According to RPA@r2SCAN, HfPt2Al (Fm-3m) has a formation energy of -1.02 eV atom⁻¹.
According to HSE06, ordered Mg0.5Cd0.25Zn0.25S (P3m1) (P3m1-ordered, unlike-pair fraction 20%) has a calculated band gap of 3.04 eV.
At the PBEsol level, Ta3NbW2Ag2 (Pmm2) (at 12 GPa) shows a density of electronic states g(E) within roughly 0.2 eV on either side of the Fermi level of 0.792 states/eV per atom.
According to HSE12s, TiWNbC3 (P3m1) has a calculated band gap of 0.00 eV.